Q: What does DFT-r2SCAN give for a Zn atom (bonded to 4 O and 1 H; to 5 O without the defect; 1.77 Å from the defect) at interstitial H (charge -1; as H on metal; nearest metals Zn at 1.7 Å, Zn at 1.8 Å, In at 2.6 Å, In at 2.9 Å and Ga at 3.0 Å) in amorphous mixed oxide of indium, gallium and zinc in the atomic proportions 5:1:6 (remark: such values missed their lab check; a learned potential made the glass; usually not the lowest form at this charge)?
A: The QCC C_Q for Zn-67 is 13.0 MHz and the quadrupolar asymmetry parameter η_Q is 0.73.

Task: estimate the r²SCAN+rVV10 result for the reaction Si-O + H2O → Si-OH + H-O of one molecule with one Si-O bond in porous OSG (SiCOH) with CH3/Si = 2/3 (Si₂₇C₁₈O₄₅H₅₄ cell) (for one reaction site picked to give a low-energy product, where O joining 2 Si at 160° is displaced from Si bonded to 3 O and 1 C, breaking a 1.63 Å bond) (remark: this method missed its lab check on reaction energies; the glass is a bond-switching model).
Answer: Gibbs energy of reaction Δ_rG (25 °C, all partial pressures 1 bar) 0.19 eV, Gibbs energy of reaction Δ_rG (400 °C, all partial pressures 1 bar) 0.81 eV and Gibbs energy of reaction Δ_rG (900 °C, all partial pressures 1 bar) 1.60 eV

Task: estimate the r²SCAN+rVV10 result for the reaction 1/2 H2(g) → H(surface) on initially bare Cu(110), after adsorbing 22.3 H per nm² (0.72 nm² cell) (remark: this method missed its lab check).
Answer: average reaction energy from zero to this coverage -0.12 eV and coverage-averaged reaction energy, 16.7 nm⁻² → this coverage 0.19 eV

Q: What does r²SCAN+rVV10 + harmonic transition-state theory on rescaled rev-vdW-DF2 geometries and vibrations give for inward migration of atomic hydrogen at the (0001) surface of ruthenium (1.7 × 10¹⁴ H atoms/cm², from the preferred subsurface site in the top 2.15 Å to the preferred site 2.15–4.3 Å deep, tunneling not included)?
A: The log₁₀[k(200 °C)/s⁻¹] is 5.7, the log₁₀[k(300 °C)/s⁻¹] is 7.0 and the log₁₀[k(400 °C)/s⁻¹] is 7.9.

Q: What does ωB97X-D3(BJ) give for gaseous MoHCp2?
A: The electric dipole moment is 0.87 D.

Task: estimate the DFT-r2SCAN result for C on N's site in wurtzite AlN [P63mc] (charge -1).
Answer: mean QTAIM charge q(Al) of 4 atoms 1.9 Å from the centre of the defect 2.37 e, atoms-in-molecules (AIM) charge of one aluminum atom 3.0 Å from the defect's center 2.40 e and mean QTAIM charge q(N) of 10 atoms 3.1 Å from the centre of the defect -2.40 e

Task: estimate the ωB97M-V//r²SCAN+rVV10 result for the reaction O-H* + MoOF4 → O-MoOF3* + HF on amorphous Al₂O₃ with 7.2 OH/nm² (cell footprint 1.11 nm²) (remark: r2SCAN+rVV10 missed its lab check on barriers; one patch of a glass that a learned potential made; other bonds change too; the slab has a lower form).
Answer: transition-state energy relative to the separated reactants -1.22 eV

Q: What does rev-vdW-DF2 give for Sn-site Be in free-standing 1T-SnS₂ single layer (remark: not checked against measurements)?
A: The formation energy when neutral (from hcp Be and α-Sn) is 0.71 eV.

Q: What does RPBE give for silica [P3₁21] (α-quartz structure, uniaxial tension along [0001], all other stress components relaxed) (remark: not checked against measurements; in r2SCAN an instability sets in before the peak)?
A: The ε_eng at peak tensile stress is 41.1 %.

Task: estimate the r²SCAN+rVV10 result for isolated Ru atom on suspended pristine bilayer SiO₂ (hexagonal) (saddle-point geometry for through-sheet diffusion).
Answer: out-of-plane distance from the centre plane of the sheet 1.58 Å, Q_B(Ru) 0.11 e, atomic moment of ruthenium by Hirshfeld analysis 1.90 μB, net spin moment 2 μB, shortest Ru-O distance 2.22 Å and shortest Ru-Si distance 2.46 Å

Q: What does HSE06 + Boltzmann transport with a constant mean free path give for La₃Os [Pnma] (structure optimized with r2SCAN, axes chosen so that b > a > c) (remark: not checked against measurements)?
A: The three-axis average of the transverse orbital MR at a field-mean free path product of 100 T nm is 7.2 %, the three-axis average of the transverse orbital MR at a field-mean free path product of 1000 T nm is 130 %, the orbital Δρ_∥/ρ_0 averaged over three axes at Bℓ = 100 T·nm is 3.5 % and the orbital Δρ_∥/ρ_0 averaged over three axes at Bℓ = 1000 T·nm is 39 %.

Task: estimate the TASK on r²SCAN geometries result for GaAs:C (F-43m, [C] = 1.4×10²¹ cm⁻³, 6.25% of the Ga sublattice) (neutral dopants in a periodic supercell, undoped r2SCAN lattice parameters, without SOC) (remark: not checked against measurements; its carriers are neither clearly free nor bound; the conduction band edge is ill-defined).
Answer: energy shift upon doping of the lowest majority-spin level of the split conduction band minimum -1.018 eV, spectral weight of the lowest majority-spin level of the split conduction band minimum 51 %, doping-induced shift of the second-lowest majority-spin CBM sublevel 0.703 eV and spectral weight of the second-lowest level into which the conduction band edge splits (majority spin) 43 %

Task: estimate the scalar-relativistic PBE0 result for an isolated system of one neutral copper atom and one neutral iodine atom (most stable electronic state found within the spin-unrestricted approach) (remark: unlike r2SCAN's).
Answer: number of unpaired electrons (n_α − n_β) at r = 0.3 Å 2, number of unpaired electrons (n_α − n_β) at r = 0.4 Å 2 and number of unpaired electrons (n_α − n_β) at r = 0.6 Å 0.00

Q: What does r²SCAN+rVV10 give for a neutral Si atom on Ga's site in clean GaN (10-10) (cell cross-section 1.32 nm² parallel to the surface) (remark: the reference has a trapped carrier, so it depends on that one's depth)?
A: The Bader charge of the Si atom (in the top atomic layer) is 2.33 e, the Bader charge of the Si atom (in the second atomic layer) is 3.16 e, the Bader charge of the Si atom (in the third atomic layer) is 3.14 e, the Bader charge of the Si atom (in the fourth atomic layer) is 3.14 e and the Bader charge of the Si atom (in the sixth atomic layer) is 3.14 e.

Q: What does DFT-r2SCAN give for the tetragonal (P42/nmc) phase of HfO₂ doped with Pb on 9.38% of cation sites, with 4.69% of the O sites vacant for charge compensation (stress-free, Hf₂₉Pb₃O₆₁ SQS supercell, one configuration) (remark: not checked against measurements; the tetragonal cell is distorted, and is tetragonal only on average)?
A: The calculated VBM–CBM gap (counting any defect levels) is 3.66 eV.

Q: What does optB86b-vdW give for a 5-layer stack of WS2 in AbA BcB CaC BcB AbA stacking (site letters run upward through the stack, cations lowercase and anions uppercase) (remark: not checked against measurements)?
A: The valence-band maximum (VBM) vs. vacuum above the slab is -5.248 eV and the E_CBM w.r.t. the vacuum above the top surface is -4.142 eV.

Q: What does r²SCAN + Boltzmann transport with a constant mean free path give for Au₂Si₂Sr [I4/mmm] (crystal structure from r2SCAN) (remark: this method missed its lab check; the bands' parts of the mean Hall coefficient nearly cancel, so unequal scattering could change even its sign)?
A: The Hall carrier density at 295 K from the absolute value of the average Hall coefficient is 38.6 ×10²² cm⁻³ and the Hall mobility per nm of mean free path at 295 K is 0.114 cm2/V·s.

Task: estimate the HISS result for interstitial H in amorphous In-Ga-Zn oxide (In:Ga:Zn = 2:2:1) (remark: a learned potential made the glass; not checked against measurements; some of its traps are shallow in r2SCAN, and may ionise in a larger cell).
Answer: site-to-site standard deviation of the energy difference between the OH configuration with two adjacent trapped electrons and the hydride configuration (q = -1) 0.41 eV

Task: estimate the one-shot HSE06 on r²SCAN+rVV10 orbitals and geometries result for a free-standing (100) film of 8 cation layers cut from rock salt (Fm-3m) MgO (2×2 cell, with 1 × (3 O replaced by 2 N) on each face per 35 Å² cell) (remark: not checked against measurements; the k-mesh can miss a band edge).
Answer: two-surface average ionization energy (IE) 5.75 eV, electron affinity averaged over both surfaces 3.96 eV and calculated VBM–CBM gap (counting any surface states) 1.79 eV

Q: What does DD-r²SCAN give for Se at the Si position (Se_{Si}) in zinc-blende Si₀.₅Ge₀.₅ (ordered alloy, total magnetic moment 1 μB for q = +1 and 0 μB for q = 0)?
A: The (+/0) defect level above the top of the valence band is 0.74 eV and the (+/0) defect level below the bottom of the conduction band is 0.35 eV.

Q: What does DFT-r2SCAN give for off-center Cl on the Pd site in AlPd [P2₁3] (remark: not checked against measurements)?
A: The formation energy relative to the most stable Cl site in the extreme Pd-rich limit, where a native defect has zero formation energy is 1.85 eV, the formation energy relative to the most stable Cl site in the extreme Al-rich limit, where a native defect has zero formation energy is 0.00 eV and the formation energy above that of the most favorable Cl site, for chemical potentials at the middle of their allowed range is 0.27 eV.

Q: What does r²SCAN+rVV10 give for monoclinic (P21/c) ZrO2 with Ga on 6.25% of the cation sites and compensating vacancies on 1.56% of the O sites (clamped to the polar phase's (001) plane at 0% biaxial strain, in its own lowest orientation, one quasi-random Zr30Ga2O63 cell) (remark: not checked against measurements)?
A: The calculated VBM–CBM gap (counting any defect levels) is 4.13 eV.

Task: estimate the HISS result for N on O's site in amorphous In-Ga-Zn oxide (In:Ga:Zn = 1:1:2) (at an O site originally bonded to Zn at 1.96 Å, Zn at 1.97 Å, Zn at 2.12 Å, In at 2.17 Å) (remark: a learned potential made the glass; not checked against measurements, and a related check on crystals missed; a single hole may be bound too weakly; one site in one model).
Answer: effective correlation energy U_eff 1.35 eV

Q: What does rev-vdW-DF2 with HSE06 band edges give for a Li interstitial defect (Liᵢ) in CdI2-type hafnium disulfide (Δμ_i = 0 for all elements, relative to the elemental phases) (remark: a lower state may be missing; not checked against measurements)?
A: The formation energy with the Fermi level at midgap is -2.26 eV and the favored charge state for the Fermi level at the gap center is 1 e.